DFT results

We ran r2SCAN+rVV10 on C<sub>10</sub>H<sub>8</sub>N<sub>2</sub>O<sub>4</sub> in #15 and found that its C 2p orbital occupancy per atom is 2.7, its centroid of the occupied C 2p PDOS (E<sub>VBM</sub> = 0) is -4.72 eV, its H 1s orbital occupancy per atom is 0.7, its centroid of the occupied H 1s PDOS (E<sub>VBM</sub> = 0) is -5.25 eV, its O 2p orbital occupancy per atom is 4.5 and its centroid of the occupied O 2p PDOS (E<sub>VBM</sub> = 0) is -3.10 eV.

We ran DFT-r2SCAN on Au<sub>6</sub>La<sub>5</sub>Sr in #65 and found that its La 5d orbital occupancy per atom is 2.3, its occupied La 5d band center relative to the Fermi level is -2.38 eV, its La 4f orbital occupancy per atom is 0.2, its occupied La 4f band center relative to the Fermi level is -2.12 eV, its Au 5d orbital occupancy per atom is 9.6 and its occupied Au 5d band center relative to the Fermi level is -4.81 eV.

We ran DFT-r2SCAN on Ni<sub>8</sub>MnSc<sub>3</sub> in #160 and found that its Sc 3d orbital occupancy per atom is 2.0, its occupied Sc 3d band center relative to the Fermi level is -2.41 eV, its Mn 3d orbital occupancy per atom is 5.5, its occupied Mn 3d band center relative to the Fermi level is -3.26 eV, its Ni 3d orbital occupancy per atom is 8.9 and its occupied Ni 3d band center relative to the Fermi level is -2.09 eV.

We ran DFT-r2SCAN on La2Mg3Ni2Ga in Cm and found that its La 5d orbital occupancy per atom is 2.7, its occupied La 5d band center relative to the Fermi level is -1.97 eV, its La 4f orbital occupancy per atom is 0.2, its occupied La 4f band center relative to the Fermi level is -1.36 eV, its Ni 3d orbital occupancy per atom is 9.0 and its occupied Ni 3d band center relative to the Fermi level is -1.82 eV.

When SrPbGeO4 in P212121 is calculated with DFT-r2SCAN, the Ge 4p orbital occupancy per atom is 1.0, the centroid of the occupied Ge 4p PDOS (E<sub>VBM</sub> = 0) is -3.60 eV, the O 2p orbital occupancy per atom is 5.1 and the centroid of the occupied O 2p PDOS (E<sub>VBM</sub> = 0) is -1.95 eV.

When Sr3Au2Ge2 in C2/m is calculated with DFT-r2SCAN, the Au 5d orbital occupancy per atom is 9.8, the occupied Au 5d band center relative to the Fermi level is -4.59 eV, the Ge 4s orbital occupancy per atom is 1.7, the occupied Ge 4s band center relative to the Fermi level is -8.01 eV, the Ge 4p orbital occupancy per atom is 3.6 and the occupied Ge 4p band center relative to the Fermi level is -1.82 eV.

We ran DFT-r2SCAN on Ga<sub>2</sub>Ru<sub>3</sub>Ta in #123 and found that its Ta 5d orbital occupancy per atom is 3.7, its occupied Ta 5d band center relative to the Fermi level is -3.63 eV, its Ru 4d orbital occupancy per atom is 7.4, its occupied Ru 4d band center relative to the Fermi level is -2.60 eV, its Ga 4s orbital occupancy per atom is 1.0 and its occupied Ga 4s band center relative to the Fermi level is -7.57 eV.

We ran DFT-r2SCAN on Ba<sub>5</sub>Bi<sub>2</sub>O<sub>11</sub> in #5 and found that its Ba 5p orbital occupancy per atom is 5.9, its centroid of the occupied Ba 5p PDOS (E<sub>VBM</sub> = 0) is -11.51 eV, its Bi 6s orbital occupancy per atom is 1.0, its centroid of the occupied Bi 6s PDOS (E<sub>VBM</sub> = 0) is -9.05 eV, its Bi 6p orbital occupancy per atom is 1.1 and its centroid of the occupied Bi 6p PDOS (E<sub>VBM</sub> = 0) is -4.35 eV.